First-principles data

underdense amorphous InGaZnO4 of density 5.24 g/cm³, O atom (bonded to 1 In, 1 Ga and 2 Zn; 3.17 Å from the defect) at an O vacancy holding one H (charge -1; as H on metal; the missing O was bonded to 2 In and 1 Zn; nearest metals In at 1.6 Å, In at 1.8 Å, Zn at 2.2 Å, Zn at 2.6 Å and In at 3.4 Å) by r2SCAN meta-GGA (remark: such values missed their lab check; a learned potential made the glass; metals trap two of the electrons, and in HSE06 such forms are almost never as stable as charge +1) => oxygen-17 quadrupolar coupling C_Q 3.12 MHz, asymmetry ηQ of the quadrupole coupling tensor 0.55